First-principles data

- otherwise H-covered Si(110), band of the Ge-Si stretch of SiH3 bonded to Ge (one mode per cell) at the reacting site before the step SiH3* → SiH* + H2(g) (at two bonded surface atoms (Ge-SiH3 and Ge-H)), 1.3 nm² cell: GGA-PBEsol mean length of the stretching bonds 2.391 Å